1. OH-terminated m-HfO2(-111) (terminal OH: 2.3 nm⁻², bridging OH: 2.3 nm⁻²), F atom (bonded to Cl) of intact adsorbed ClF3, adsorbed at an areal density of 0.76/nm²: r²SCAN on r²SCAN+rVV10 geometries (remark: partly dissociated, with a bond stretched by over 18%; at best metastable, as a reacted form is lower) ground-state Bader charge of F -0.47 e